Relaxed structures from a DFT study of these cases:
- bis(hexafluoroacetylacetonato)copper adsorbed on a full inhibitor layer of (dimethylamino)trimethylsilane (bound by SiMe3(NMe2) → SiC5H14N* + ½ H2; 1.9 per nm²) on bare Ru(0001)
- the reaction Cu(hfac)2 → C10HCuF12O4* + H* (by C-H scission; Cu(hfac)2 = bis(hexafluoroacetylacetonato)copper) at a full inhibitor layer of (dimethylamino)trimethylsilane (bound by SiMe3(NMe2) → SiC5H14N* + ½ H2; 1.9 per nm²) on bare Ru(0001)
- the reaction [C5H14NSi]* + Cu(hfac)2 → hfac* + [C5H14NSi]Cu(hfac)* (Cu(hfac)2 = bis(hexafluoroacetylacetonato)copper) at a full inhibitor layer of (dimethylamino)trimethylsilane (bound by SiMe3(NMe2) → SiC5H14N* + ½ H2; 1.9 per nm²) on bare Ru(0001)
- bis(hexafluoroacetylacetonato)copper adsorbed on a full inhibitor layer of (dimethylamino)trimethylsilane (bound by SiMe3(NMe2) → SiC5H14N* + ½ H2; 1.9 per nm²), less one molecule per cell, on bare Ru(0001)
- the reaction Cu(hfac)2 → Cu(hfac)* + hfac* (Cu(hfac)2 = bis(hexafluoroacetylacetonato)copper) at a full inhibitor layer of (dimethylamino)trimethylsilane (bound by SiMe3(NMe2) → SiC5H14N* + ½ H2; 1.9 per nm²), less one molecule per cell, on bare Ru(0001)

They can include metastable forms and reference structures, such as a clean host or a free molecule. Learned potentials proposed many of the starting structures, and made any amorphous part.

A slab (C25CuF12H44N3O4Ru100Si3), relaxed in r2SCAN+rVV10 with the first 50 atoms held:
192
Lattice="13.485 0 0 -6.7425 11.6784 0 0 0 30" pbc="T T F"
Ru 0 1.557 6
Ru 2.697 1.557 6
Ru 5.394 1.557 6
Ru 8.091 1.557 6
Ru 10.788 1.557 6
Ru -1.349 3.893 6
Ru 1.348 3.893 6
Ru 4.045 3.893 6
Ru 6.742 3.893 6
Ru 9.439 3.893 6
Ru -2.697 6.229 6
Ru 0 6.229 6
Ru 2.697 6.229 6
Ru 5.394 6.229 6
Ru 8.091 6.229 6
Ru -4.046 8.564 6
Ru -1.349 8.564 6
Ru 1.348 8.564 6
Ru 4.045 8.564 6
Ru 6.742 8.564 6
Ru -5.394 10.9 6
Ru -2.697 10.9 6
Ru 0 10.9 6
Ru 2.697 10.9 6
Ru 5.394 10.9 6
Ru 1.348 0.779 8.126
Ru 4.045 0.779 8.126
Ru 6.742 0.779 8.126
Ru 9.439 0.779 8.126
Ru 12.136 0.779 8.126
Ru 0 3.114 8.126
Ru 2.697 3.114 8.126
Ru 5.394 3.114 8.126
Ru 8.091 3.114 8.126
Ru 10.788 3.114 8.126
Ru -1.349 5.45 8.126
Ru 1.348 5.45 8.126
Ru 4.045 5.45 8.126
Ru 6.742 5.45 8.126
Ru 9.439 5.45 8.126
Ru -2.697 7.786 8.126
Ru 0 7.786 8.126
Ru 2.697 7.786 8.126
Ru 5.394 7.786 8.126
Ru 8.091 7.786 8.126
Ru -4.046 10.121 8.126
Ru -1.349 10.121 8.126
Ru 1.348 10.121 8.126
Ru 4.045 10.121 8.126
Ru 6.742 10.121 8.126
Ru -0.011 1.574 10.216
Ru 2.69 1.574 10.234
Ru 5.409 1.56 10.221
Ru 1.35 3.897 10.246
Ru -2.706 6.227 10.245
Ru 0.011 6.225 10.236
Ru 2.683 6.231 10.244
Ru 5.403 6.229 10.238
Ru -1.336 8.545 10.248
Ru -4.067 8.554 10.224
Ru 4.041 8.562 10.24
Ru -5.399 10.9 10.245
Ru -2.692 10.903 10.241
Ru 2.697 10.909 10.249
Ru 5.39 10.893 10.243
Ru 8.085 1.551 10.263
Ru 10.776 1.572 10.277
Ru -1.345 3.883 10.26
Ru 4.048 3.884 10.26
Ru 6.756 3.893 10.252
Ru 9.444 3.884 10.266
Ru 8.092 6.254 10.26
Ru 1.343 8.569 10.259
Ru 6.759 8.564 10.25
Ru 0.018 10.907 10.273
Ru 4.012 0.74 12.309
Ru 1.323 0.773 12.294
Ru 9.425 0.798 12.303
Ru 12.146 0.764 12.3
Ru 8.105 3.111 12.3
Ru 9.419 5.432 12.277
Ru -1.328 5.469 12.276
Ru 1.35 5.478 12.307
Ru 4.026 5.49 12.282
Ru 6.772 5.452 12.273
Ru 2.691 7.746 12.265
Ru -2.746 7.763 12.278
Ru 5.379 7.787 12.271
Ru -4.056 10.127 12.275
Ru -1.318 10.06 12.278
Ru 4.085 10.116 12.27
Ru 6.732 10.124 12.279
Ru 6.715 0.756 12.359
Ru 0.004 3.077 12.385
Ru 2.801 3.071 12.428
Ru 5.402 3.24 12.382
Ru 10.797 3.177 12.404
Ru -0.009 7.808 12.369
Ru 1.436 10.129 12.377
Ru 8.023 7.805 12.644
H 1.406 3.889 13.341
C 4.291 2.333 13.873
C -0.176 1.639 13.993
C -4.013 8.766 13.993
H 12.544 0.746 14.099
H -3.69 9.878 14.088
H -3.078 8.189 14.237
C -0.65 8.758 14.213
H -1.234 9.732 14.245
O 5.897 0.548 14.299
C 4.616 0.92 14.305
H 0.773 1.177 14.369
H 4.023 10.229 14.397
H 9.407 0.409 14.54
H -1.199 5.302 14.474
H 5.207 6.974 14.451
C 5.151 3.317 14.615
H -2.971 5.559 14.552
H 3.353 8.569 14.631
H 7.004 5.265 14.654
H -1.342 8.039 14.674
N 1.919 10.133 14.674
N 11.112 3.539 14.769
F 3.635 5.235 14.798
N 7.247 7.367 14.819
H 5.617 8.678 14.802
H 9.012 3.67 14.934
C 3.262 9.612 14.936
C -2.14 4.979 14.966
H 6.891 10.56 15.044
H 7.701 0.318 15.078
H 8.626 5.809 15.09
H 1.799 6.855 15.125
C 5.834 7.646 15.064
O 6.281 2.986 15.163
C 7.568 6.002 15.246
C 1.932 11.525 15.157
Si -0.931 2.612 15.397
H 9.686 2.136 15.473
C 9.85 3.208 15.466
C 4.325 4.283 15.485
Si 8.367 8.597 15.467
Si 0.672 9.062 15.457
C 3.94 0.514 15.595
H 0.727 4.484 15.599
F 2.652 0.899 15.66
F -2.78 10.852 15.818
C 7.393 10.115 15.911
H -2.036 5.236 16.031
C 1.428 7.437 15.972
H 3.529 9.702 16.001
H 5.556 7.467 16.112
F 3.415 3.629 16.226
C 0.285 3.727 16.247
H 2.275 11.577 16.196
H 11.292 0.617 16.257
H 7.327 5.845 16.302
H -5.428 10.867 16.335
F 5.093 4.957 16.362
H 0.631 6.851 16.443
H 9.862 3.575 16.501
H 1.101 3.097 16.608
F 4.56 1.061 16.664
C 11.94 1.39 16.676
H -3.587 7.103 16.748
H 2.227 7.541 16.711
H 6.636 9.873 16.663
Cu 7.066 2.919 16.829
H -0.297 10.923 16.829
C -4.216 7.969 16.965
C 0.039 9.9 16.994
H 12.812 0.888 17.104
H -0.158 4.217 17.119
H -3.57 8.764 17.347
H -0.809 9.326 17.38
H 11.403 1.874 17.496
H 8.585 7.684 17.767
H 0.801 9.916 17.774
O 7.781 1.422 17.88
O 7.842 4.279 18.044
F 2.929 11.173 18.483
C 8.553 1.559 18.861
F -3.186 5.637 18.911
C 8.606 3.998 19
C 9.066 0.23 19.443
C 8.989 2.739 19.465
C 9.259 5.217 19.67
F 8.401 6.236 19.777
F 1.305 11.179 19.92
H 9.656 2.678 20.309
F 9.953 0.389 20.434
F 9.742 4.956 20.891

A slab (C25CuF12H44N3O4Ru100Si3), relaxed in r2SCAN+rVV10 with the first 50 atoms held:
192
Lattice="13.485 0 0 -6.7425 11.6784 0 0 0 30" pbc="T T F"
Ru 0 1.557 6
Ru 2.697 1.557 6
Ru 5.394 1.557 6
Ru 8.091 1.557 6
Ru 10.788 1.557 6
Ru -1.349 3.893 6
Ru 1.348 3.893 6
Ru 4.045 3.893 6
Ru 6.742 3.893 6
Ru 9.439 3.893 6
Ru -2.697 6.229 6
Ru 0 6.229 6
Ru 2.697 6.229 6
Ru 5.394 6.229 6
Ru 8.091 6.229 6
Ru -4.046 8.564 6
Ru -1.349 8.564 6
Ru 1.348 8.564 6
Ru 4.045 8.564 6
Ru 6.742 8.564 6
Ru -5.394 10.9 6
Ru -2.697 10.9 6
Ru 0 10.9 6
Ru 2.697 10.9 6
Ru 5.394 10.9 6
Ru 1.348 0.779 8.126
Ru 4.045 0.779 8.126
Ru 6.742 0.779 8.126
Ru 9.439 0.779 8.126
Ru 12.136 0.779 8.126
Ru 0 3.114 8.126
Ru 2.697 3.114 8.126
Ru 5.394 3.114 8.126
Ru 8.091 3.114 8.126
Ru 10.788 3.114 8.126
Ru -1.349 5.45 8.126
Ru 1.348 5.45 8.126
Ru 4.045 5.45 8.126
Ru 6.742 5.45 8.126
Ru 9.439 5.45 8.126
Ru -2.697 7.786 8.126
Ru 0 7.786 8.126
Ru 2.697 7.786 8.126
Ru 5.394 7.786 8.126
Ru 8.091 7.786 8.126
Ru -4.046 10.121 8.126
Ru -1.349 10.121 8.126
Ru 1.348 10.121 8.126
Ru 4.045 10.121 8.126
Ru 6.742 10.121 8.126
Ru -0.009 1.576 10.228
Ru 2.683 1.577 10.235
Ru 5.409 1.567 10.235
Ru 1.348 3.9 10.249
Ru 6.764 3.892 10.232
Ru -2.695 6.225 10.242
Ru 0.01 6.223 10.245
Ru -1.333 8.545 10.246
Ru -4.067 8.553 10.226
Ru 4.041 8.563 10.24
Ru 6.744 8.565 10.244
Ru -2.692 10.897 10.241
Ru 5.387 10.894 10.245
Ru 8.087 1.551 10.259
Ru 10.778 1.568 10.273
Ru -1.347 3.881 10.261
Ru 4.038 3.886 10.263
Ru 9.445 3.884 10.255
Ru 2.687 6.227 10.251
Ru 5.399 6.223 10.25
Ru 8.081 6.233 10.251
Ru 1.346 8.567 10.26
Ru -5.399 10.908 10.251
Ru 0.016 10.908 10.273
Ru 2.696 10.904 10.253
Ru 4.027 0.741 12.277
Ru 1.336 0.778 12.294
Ru 9.427 0.785 12.299
Ru 12.147 0.769 12.308
Ru 8.089 3.108 12.293
Ru 5.383 3.191 12.333
Ru 6.764 5.445 12.294
Ru 9.413 5.445 12.267
Ru -1.323 5.46 12.277
Ru 1.351 5.472 12.318
Ru 4.041 5.486 12.296
Ru 2.696 7.748 12.27
Ru -2.731 7.777 12.274
Ru 5.406 7.785 12.302
Ru -4.06 10.111 12.284
Ru -1.325 10.057 12.284
Ru 4.085 10.114 12.276
Ru 6.729 10.124 12.274
Ru 6.702 0.774 12.367
Ru -0.01 3.081 12.403
Ru 10.771 3.16 12.39
Ru 0.002 7.796 12.37
Ru 8.089 7.815 12.373
Ru 1.423 10.115 12.382
Ru 2.817 3.08 12.453
H 1.391 3.888 13.363
C 4.31 2.51 13.988
C -4.289 8.626 14.02
H 12.538 0.755 14.115
C -0.279 1.721 14.061
H -3.991 9.736 14.146
C -0.778 8.731 14.175
H -1.29 9.752 14.217
O 5.946 0.686 14.284
C 4.64 1.049 14.253
H 5.46 7.374 14.321
H -3.344 8.065 14.254
H 3.934 10.069 14.449
H 0.676 1.34 14.481
H -1.597 5.355 14.515
H 10.09 5.475 14.49
H 9.373 0.263 14.613
H -1.525 8.065 14.627
H 3.227 8.422 14.609
N 10.833 3.5 14.694
H 7.121 5.57 14.672
N 1.822 10.023 14.672
H 8.722 3.593 14.777
C -2.534 4.947 14.937
F 3.775 5.514 14.871
C 3.145 9.458 14.948
C 4.85 3.347 15.032
H 7.653 0.223 15.109
H 1.581 6.721 15.144
H 9.403 2.028 15.24
H 7.04 10.645 15.215
C 1.867 11.399 15.201
C 9.548 3.098 15.309
Si -1.208 2.622 15.409
C 5.689 7.738 15.38
H 5.55 8.814 15.397
Si 0.541 8.978 15.441
C 3.925 0.528 15.48
F 2.627 0.889 15.513
F -2.777 10.855 15.601
O 5.917 3.099 15.652
C 3.936 4.411 15.658
C 7.252 5.967 15.712
Si 8.284 8.534 15.693
H 0.3 4.581 15.754
N 7.002 7.377 15.77
F 2.712 3.929 15.893
H -2.534 5.175 16.011
H 8.268 5.736 16.031
C 1.238 7.335 15.979
H 4.925 7.251 15.995
H 3.378 9.499 16.024
H 11.109 0.522 16.138
C 7.496 10.175 16.094
H 2.186 11.408 16.251
H 9.507 3.403 16.362
C -0.165 3.814 16.371
H 6.564 5.419 16.356
H 0.421 6.798 16.472
H -5.251 10.867 16.492
F 4.467 0.993 16.633
C 11.654 1.337 16.617
H -3.395 7.136 16.708
H 2.045 7.427 16.711
H 0.637 3.245 16.847
F 4.409 4.854 16.833
H -0.416 10.859 16.804
H 6.721 10.034 16.852
C -3.924 8.057 16.963
H -3.18 8.852 17.045
C -0.071 9.839 16.973
H 12.532 0.9 17.101
Cu 6.931 3.005 17.179
H -0.74 4.293 17.168
H 11.02 1.758 17.402
H -0.903 9.265 17.391
H 0.709 9.869 17.735
H -4.381 7.91 17.943
O 7.532 1.417 18.172
O 8.061 4.238 18.196
F -2.805 5.313 18.597
F 2.72 11.049 18.659
C 8.419 1.461 19.06
C 8.883 3.862 19.07
C 8.815 0.081 19.615
C 9.101 2.574 19.558
C 9.797 4.988 19.575
F 9.1 6.089 19.865
F 0.994 11.058 19.974
H 9.843 2.429 20.327
F 9.634 0.149 20.673
F 10.512 4.653 20.655

A slab (C15H42N3Ru100Si3), relaxed in r2SCAN+rVV10 with the first 50 atoms held:
163
Lattice="13.485 0 0 -6.7425 11.6784 0 0 0 25" pbc="T T F"
Ru 0 1.557 6
Ru 2.697 1.557 6
Ru 5.394 1.557 6
Ru 8.091 1.557 6
Ru 10.788 1.557 6
Ru -1.349 3.893 6
Ru 1.348 3.893 6
Ru 4.045 3.893 6
Ru 6.742 3.893 6
Ru 9.439 3.893 6
Ru -2.697 6.229 6
Ru 0 6.229 6
Ru 2.697 6.229 6
Ru 5.394 6.229 6
Ru 8.091 6.229 6
Ru -4.046 8.564 6
Ru -1.349 8.564 6
Ru 1.348 8.564 6
Ru 4.045 8.564 6
Ru 6.742 8.564 6
Ru -5.394 10.9 6
Ru -2.697 10.9 6
Ru 0 10.9 6
Ru 2.697 10.9 6
Ru 5.394 10.9 6
Ru 1.348 0.779 8.126
Ru 4.045 0.779 8.126
Ru 6.742 0.779 8.126
Ru 9.439 0.779 8.126
Ru 12.136 0.779 8.126
Ru 0 3.114 8.126
Ru 2.697 3.114 8.126
Ru 5.394 3.114 8.126
Ru 8.091 3.114 8.126
Ru 10.788 3.114 8.126
Ru -1.349 5.45 8.126
Ru 1.348 5.45 8.126
Ru 4.045 5.45 8.126
Ru 6.742 5.45 8.126
Ru 9.439 5.45 8.126
Ru -2.697 7.786 8.126
Ru 0 7.786 8.126
Ru 2.697 7.786 8.126
Ru 5.394 7.786 8.126
Ru 8.091 7.786 8.126
Ru -4.046 10.121 8.126
Ru -1.349 10.121 8.126
Ru 1.348 10.121 8.126
Ru 4.045 10.121 8.126
Ru 6.742 10.121 8.126
Ru 0.003 1.568 10.213
Ru 8.09 1.559 10.248
Ru 1.349 3.894 10.247
Ru -2.695 6.224 10.241
Ru 0.008 6.227 10.232
Ru 5.393 6.226 10.244
Ru 8.083 6.232 10.249
Ru -4.065 8.561 10.229
Ru -1.335 8.556 10.248
Ru 5.388 10.896 10.247
Ru 2.703 1.557 10.257
Ru 5.391 1.556 10.264
Ru 10.784 1.573 10.263
Ru -1.347 3.891 10.254
Ru 4.05 3.898 10.251
Ru 6.742 3.893 10.256
Ru 9.441 3.89 10.253
Ru 2.699 6.229 10.25
Ru 1.348 8.569 10.268
Ru 4.037 8.563 10.259
Ru 6.741 8.564 10.251
Ru -5.393 10.908 10.261
Ru -2.692 10.908 10.264
Ru 0.006 10.894 10.264
Ru 2.694 10.904 10.251
Ru 1.354 0.805 12.33
Ru 4.041 0.799 12.306
Ru 6.729 0.814 12.299
Ru 9.445 0.803 12.274
Ru 12.135 0.767 12.304
Ru 0.005 3.104 12.338
Ru 2.734 3.135 12.299
Ru 5.398 3.113 12.31
Ru 8.074 3.118 12.298
Ru 1.354 5.442 12.292
Ru 4.035 5.437 12.298
Ru 6.748 5.446 12.299
Ru 9.42 5.44 12.277
Ru -1.312 5.465 12.272
Ru -2.735 7.774 12.281
Ru 2.708 7.758 12.298
Ru 5.389 7.786 12.317
Ru -4.051 10.122 12.318
Ru -1.336 10.094 12.323
Ru 4.076 10.116 12.283
Ru 6.714 10.113 12.285
Ru 10.789 3.176 12.398
Ru -0.017 7.803 12.36
Ru 8.084 7.803 12.378
Ru 1.403 10.167 12.391
C -0.149 1.679 13.975
C -4.273 8.57 14.034
H 12.534 0.832 14.129
C -0.702 8.606 14.232
H -3.957 9.677 14.187
H -3.335 7.991 14.264
H -1.234 9.618 14.287
H 0.782 1.198 14.386
H 5.454 7.182 14.395
H 7.87 0.777 14.61
N 10.995 3.427 14.737
H 9.87 5.215 14.731
H -1.854 5.461 14.691
H 2.68 7.381 14.694
H -1.426 7.927 14.698
N 1.515 10.375 14.714
H 3.498 9.65 14.831
H 3.357 11.405 14.78
H 8.929 3.078 14.946
H 7.292 5.403 14.889
H -0.295 11.469 14.949
H 0.355 4.982 14.968
H 9.939 1.642 15.128
C -2.653 4.842 15.115
H 6.786 10.405 15.098
C 2.905 10.496 15.189
C 0.772 11.573 15.16
Si -0.844 2.822 15.273
C 9.871 2.701 15.361
Si 0.736 8.88 15.354
C 5.642 7.521 15.457
H 5.39 8.577 15.524
C 2.026 7.555 15.562
Si 8.232 8.46 15.664
C 0.281 4.226 15.753
H 1.538 6.599 15.767
H 1.286 3.81 15.884
C 7.289 5.853 15.903
N 6.989 7.268 15.872
C 7.441 10.131 15.934
H -5.276 10.907 16.005
H 4.933 6.937 16.056
H 7.653 0.071 16.235
H -2.648 4.961 16.211
H 2.953 10.537 16.289
H 8.267 5.673 16.352
H 2.659 7.796 16.422
H 9.861 2.836 16.451
H 6.535 5.317 16.492
H 11.77 0.911 16.657
H -0.021 4.698 16.693
C 12.372 1.806 16.831
H -3.416 7.179 16.773
H 6.85 10.145 16.854
C -3.95 8.113 16.967
H -3.202 8.911 16.963
C 0.123 9.224 17.101
H -0.686 9.957 17.129
H -0.134 1.473 17.188
H -0.265 8.292 17.523
H 11.907 2.379 17.638
H 0.919 9.57 17.767
H -4.382 8.052 17.969

A slab (C25CuF12H44N3O4Ru100Si3), relaxed in r2SCAN+rVV10 with the first 50 atoms held:
192
Lattice="13.485 0 0 -6.7425 11.6784 0 0 0 30" pbc="T T F"
Ru 0 1.557 6
Ru 2.697 1.557 6
Ru 5.394 1.557 6
Ru 8.091 1.557 6
Ru 10.788 1.557 6
Ru -1.349 3.893 6
Ru 1.348 3.893 6
Ru 4.045 3.893 6
Ru 6.742 3.893 6
Ru 9.439 3.893 6
Ru -2.697 6.229 6
Ru 0 6.229 6
Ru 2.697 6.229 6
Ru 5.394 6.229 6
Ru 8.091 6.229 6
Ru -4.046 8.564 6
Ru -1.349 8.564 6
Ru 1.348 8.564 6
Ru 4.045 8.564 6
Ru 6.742 8.564 6
Ru -5.394 10.9 6
Ru -2.697 10.9 6
Ru 0 10.9 6
Ru 2.697 10.9 6
Ru 5.394 10.9 6
Ru 1.348 0.779 8.126
Ru 4.045 0.779 8.126
Ru 6.742 0.779 8.126
Ru 9.439 0.779 8.126
Ru 12.136 0.779 8.126
Ru 0 3.114 8.126
Ru 2.697 3.114 8.126
Ru 5.394 3.114 8.126
Ru 8.091 3.114 8.126
Ru 10.788 3.114 8.126
Ru -1.349 5.45 8.126
Ru 1.348 5.45 8.126
Ru 4.045 5.45 8.126
Ru 6.742 5.45 8.126
Ru 9.439 5.45 8.126
Ru -2.697 7.786 8.126
Ru 0 7.786 8.126
Ru 2.697 7.786 8.126
Ru 5.394 7.786 8.126
Ru 8.091 7.786 8.126
Ru -4.046 10.121 8.126
Ru -1.349 10.121 8.126
Ru 1.348 10.121 8.126
Ru 4.045 10.121 8.126
Ru 6.742 10.121 8.126
Ru 2.707 1.56 10.232
Ru -1.346 3.893 10.239
Ru 0.004 6.229 10.24
Ru -4.05 8.556 10.247
Ru -1.341 8.566 10.246
Ru 1.354 8.563 10.25
Ru -5.386 10.908 10.249
Ru -2.679 10.896 10.219
Ru 0.001 10.891 10.247
Ru 10.786 1.549 10.262
Ru 0.01 1.57 10.253
Ru 5.393 1.56 10.254
Ru 8.101 1.559 10.253
Ru 1.342 3.89 10.269
Ru 4.048 3.898 10.254
Ru 6.74 3.896 10.257
Ru 9.434 3.894 10.26
Ru -2.7 6.225 10.252
Ru 2.697 6.237 10.27
Ru 5.4 6.226 10.253
Ru 8.092 6.221 10.257
Ru 6.749 8.546 10.259
Ru 4.028 8.565 10.288
Ru 2.703 10.898 10.256
Ru 5.381 10.892 10.269
Ru 1.295 0.783 12.313
Ru 4.058 0.765 12.305
Ru 6.77 0.806 12.287
Ru 9.416 0.798 12.294
Ru 12.168 0.772 12.293
Ru 2.71 3.113 12.303
Ru 5.387 3.099 12.281
Ru 8.093 3.083 12.29
Ru 10.755 3.119 12.297
Ru 1.345 5.449 12.281
Ru 4.041 5.418 12.286
Ru -1.356 5.497 12.275
Ru 9.459 5.453 12.305
Ru -2.681 7.759 12.281
Ru -0.039 7.793 12.284
Ru 5.401 7.779 12.278
Ru -4.013 10.126 12.286
Ru 1.322 10.127 12.298
Ru 6.769 10.098 12.268
Ru -0.05 3.158 12.371
Ru 6.737 5.428 12.39
Ru 2.678 7.767 12.388
Ru 8.089 7.794 12.362
Ru -1.356 10.123 12.364
Ru 4.044 10.109 12.378
C -2.568 10.82 13.999
H 4.035 0.268 14.19
C 0.332 0.48 14.212
H -3.632 10.402 14.172
H 12.689 0.434 14.281
H 0.896 10.76 14.323
H 11.076 3.7 14.433
H 2.717 3.358 14.46
H 4.417 5.297 14.498
O 2.452 7.429 14.491
C 7.768 8.118 14.47
O 4.218 10.193 14.471
H 6.281 1.064 14.616
N -0.354 3.239 14.6
H 9.898 5.479 14.615
H 11.419 1.963 14.694
H -0.784 5.304 14.75
N 6.536 5.412 14.659
H 5.077 6.949 14.731
H 6.84 8.67 14.701
H -6.113 11.206 14.67
H 5.82 3.437 14.799
H 0.942 4.901 14.801
H 7.586 3.582 14.883
H -4.904 8.738 14.871
C 11.724 2.971 14.959
C 5.195 5.899 15.012
H 3.21 1.784 15.101
C -0.048 4.578 15.126
C 2.504 2.6 15.242
C 6.647 4.043 15.197
H -0.792 8.102 15.196
Si 0.747 1.961 15.271
H -2.532 7.995 15.307
Si 7.751 6.541 15.424
C 0.899 10.579 15.427
C 9.371 5.636 15.569
H 0.968 9.512 15.619
C 6.35 0.905 15.71
C 2.777 7.678 15.686
C 4.109 9.818 15.667
Si -1.876 10.289 15.677
C -1.651 8.455 15.769
H 1.77 11.096 15.832
H 11.547 3.124 16.032
N -0.326 11.14 16.019
H 7.248 1.4 16.077
H 9.24 4.664 16.05
H 5.007 5.797 16.088
H 5.474 1.355 16.181
H 2.738 3.096 16.188
H -0.095 4.587 16.222
H -3.437 6.219 16.199
F 11.198 0.383 16.296
H 6.583 4.038 16.296
C 3.536 8.694 16.252
F 2.479 5.428 16.406
C 2.166 6.707 16.704
F 0.821 6.806 16.687
H -4.106 10.515 16.697
F 6.066 10.655 16.72
C 4.721 10.801 16.672
H -1.569 8.102 16.8
H 3.587 0.279 17.039
C -3.103 10.868 16.966
C 0.398 1.798 17.106
C 7.18 6.855 17.187
H 6.275 7.466 17.232
H 3.616 8.659 17.326
H -0.631 1.573 17.372
H 1.025 1.001 17.517
H 0.689 2.724 17.613
H 7.969 7.413 17.701
H 7.009 5.943 17.766
F 4.273 10.662 17.927
Cu 0.02 10.952 17.898
F 2.556 6.907 17.968
H -2.866 10.478 17.959
O 8.229 0.807 18.061
F 10.611 2.235 18.46
F 8.808 3.425 18.606
C 8.637 1.137 19.193
C 9.492 2.418 19.188
O 0.124 10.478 19.68
C 8.393 0.505 20.421
F 9.865 2.833 20.403
C 0.808 11.083 20.556
H 8.854 0.905 21.309
F 0.962 9.182 21.95
C 0.615 10.477 21.954
F -0.675 10.552 22.316
F 1.34 11.091 22.9
